Formula & System & Theory & Remark & tin-119 hyperfine tensor eigenvalue with the smallest absolute value [MHz] & Intermediate-magnitude principal component of the tin-119 hyperfine interaction [MHz] & Largest-magnitude principal value of the ¹¹⁹Sn hyperfine tensor [MHz] \\
\hline
cassiterite (tin dioxide) & substitutional Cd impurity at the Sn site, charge 0, spin 1, about D2h symmetry, nucleus: Sn with 6 O at 2.05 to 2.07 Å, 2.05 Å from the atom with the most spin, mean of 8 alike & HSE & the isotropic part lacks core polarization & 82.0 & 85.7 & 86.5 \\